According to SCAN+rVV10, tungsten substituting for molybdenum (W_{Mo}) (next to 8 Mo and 4 Ni) in Cu1 Mo9 Ni1 Pt1 [P4mm, No. 99] (on 1 of 36 sublattice sites) (remark: doubtful: it includes the strain energy of another functional's geometry) has a substitution energy of 0.07 eV.
At the PBEsol level, Cu substituting for Ru in Nb6RuIn [Pm-3] (1 in 4) shows a density of states within about 0.4 eV of the Fermi level of 0.893 states/eV per atom.
According to r2SCAN, silver substituting for copper (Ag_{Cu}) in Al9 Cu2 Pt4 [P1̄, No. 2] (on 1 of 4 sublattice sites) has a density of states within about 0.4 eV of the Fermi level of 0.202 states/eV per atom.
At the MS-B86bl level, a (100) slab of Pd1 Ti1 (thickness ~11 Å, Pt replacing the outermost Pd atoms) shows a work function of 3.94 eV.
According to r²SCAN+SOC, the (11-20) surface of Mg3Pd [P63/mmc] (6.9 Å film) (remark: doubtful: it includes the strain energy of another functional's geometry) has a surface energy of 0.94 J/m².
According to HSE06, the (100) surface of Al3 Ga2 In1 P6 [C2, No. 5] (d_slab = 11.7 Å) has a calculated smallest direct gap of 1.940 eV.
According to HSE06, the (010) surface of Ag4 Al1 Au1 [Cmmm, No. 65] (d_slab = 12.5 Å) has a density of states within about 0.2 eV of the Fermi level of 0.255 states/eV per atom.
According to HSE06+D3(BJ), Au2 Br1 I1 [P4₂cm, No. 101] has a mean electron mass of 0.46 electron masses.
According to r2SCAN, the (112̄0) surface of Be1 Cd1 S1 Se1 [P3m1, No. 156] (d_slab = 13.3 Å) has a calculated smallest direct gap of 1.970 eV.
At the HSE06 level, CmPt₂ [Fd3̄m, No. 227] shows a density of states within about 0.4 eV of the Fermi level of 0.374 states/eV per atom, a spin polarisation near the Fermi level of 8.41 % and a largest spin moment on one atom of 6.922 μB.
At the PBEsol level, ZrTa2WC4 [C2/m] shows an elastic Debye temperature of 600.5 K.
According to rVV10, I substituting for Se (site 6 of 8) in TiVSn2Se8 [P1] (1 in 16) has a substitution energy of -0.76 eV.
At the r2SCAN level, a neutral O interstitial in Ca2La4As3N2 [I4/mmm] (33-atom cell) shows a density of states within about 0.4 eV of the Fermi level of 0.143 states/eV per atom.
According to PET-MAD-S 1.6 (machine-learned potential), aluminium antimonide (AlSb) has a shear modulus (Hill average) of 26.04 GPa, a Young's modulus (Hill average) of 66.69 GPa, an elastic constant C11 of 73.33 GPa, an elastic constant C12 of 39.38 GPa, an elastic constant C44 of 34.68 GPa and a Poisson's ratio (Hill average) of 0.281. When it is measured, the shear modulus is 32.5 GPa (isotropic average), the Young's modulus is 79.4 GPa (zincblende, isotropic polycrystal average), the C11 is 89.39 GPa (sphalerite, 300 K, ultrasonic wave propagation), the C12 is 43.41 GPa (zinc blende, 300 K), the C44 is 41.55 GPa (sphalerite, 300 K, ultrasonic wave propagation) and the Poisson's ratio is 0.26 (polycrystal, 298 K).
At the r2SCAN level, Au substituting for Ag in Mg2NiAg [Fm-3m] (1 in 8) shows a density of states within about 0.4 eV of the Fermi level of 0.408 states/eV per atom.
At the LDA level, a neutral vacancy on the antimony sublattice (v_{Sb}) (next to 8 Ti and 2 V) in Sb5 Ti10 V1 [C2, No. 5] (supercell of 32 atoms) (remark: doubtful: the average over energy may be far from the value at the Fermi level itself, and can even change the other way) shows a density of states within about 0.4 eV of the Fermi level of 1.116 states/eV per atom.